Computed values

Calculations on Rb$_{2}$HfS$_{3}$ (Cmcm) with HSE06 yield a calculated E$_{gap}$ of 2.8 eV.
With PET-OMAD, anharmonic (SCPH) (on a structure that the potential relaxed and DFT didn't), we obtain for CsCaBr$_{3}$ (Pm-3m) (temperature: 300) a static frequency of the softest supercell mode at 300 K from SCPH with an MLIP of -9 1/cm, a static ω of the softest cell-doubling phonon (T = 300 K, SCPH, ML potential) of -9 1/cm, a lowest static optical phonon frequency at Γ, if that mode is polar (SCPH, ML potential, 300 K) of 37 1/cm, an anharmonicity metric σ$_{A}$ (MLFF-based SCPH, T = 300 K) of 0.42 and a temperature above which the structure is dynamically stable by SCPH with a machine-learning interatomic potential of 420 K.
Calculations on Rb$_{4}$Au$_{3}$Se$_{3}$Br (P-6m2) with HSE06 yield a calculated direct band gap of 2.52 eV and a calculated band gap with SOC of 2.40 eV.
With r2SCAN, we obtain for Y$_{2}$PtH$_{4}$ (I4/mmm) a volumetric mass density of 7.63 g cm⁻³, an energy relative to competing phases of 48 meV atom⁻¹, a cohesive energy per atom of 4.12 eV/atom and an electronic density of states at the Fermi level N(E$_{F}$) of 0.34 per eV per atom.
With r2SCAN, we obtain for Mn$_{2}$AgAu (I4/mmm) a calculated E$_{gap}$ of 0.0 eV.
With r2SCAN, we obtain for Lu$_{2}$Fe$_{2}$Ge$_{2}$C (C2/m) a transport spin polarization (negative if minority spins dominate) of 0.0 %, a smallest principal value of the plasma frequency tensor of 1.58 eV, a maximum directional plasma frequency ω$_{p}$,max of 2.89 eV, a bulk resistivity times mean free path, ρ$_{0λ}$ of 28.4 10⁻¹⁶ Ω m², a ρλ along the best axis of 18.4 10⁻¹⁶ Ω m² and a resistivity times electron mean free path along the axis where the product is largest of 51.0 10⁻¹⁶ Ω m².
With r2SCAN, we obtain for FeO2 (Ima2) an electron effective mass m* of 1.74 m_e.
Calculations on LaPt2CdIn (I-4m2) with PBEsol yield an enthalpy of formation of -0.7 eV/atom.